Simulation summary

| formula | space group | case | functional | computed band gap [eV] | experimental value |
|---|---|---|---|---|---|
| NbTaK$_2$O$_6$ | P4mm | biaxially strained by +2% in the (001) plane | GW (G0W0@PBE) | 2.38 | unstrained KTa0.5Nb0.5O3 (alloy): band gap 3.6 eV |